DFT results

## substitutional N at the O site in amorphous InGaZnO4 quenched at 270 K/ps, original O coordination: 1 Ga at 1.90 Å, 2 Zn at 1.98 and 2.05 Å, 1 In at 2.19 Å, electron chemical potential at the CBM, referred to half a molecule each of N2 and O2
HSE06 (relaxed in HSE06) results
remark: a learned potential made the glass; not checked against measurements, and a related check on crystals missed; one site in one model
formation energy (charge +1): 5.59 eV
formation energy (charge 0): 4.77 eV
formation energy (charge -1): 3.90 eV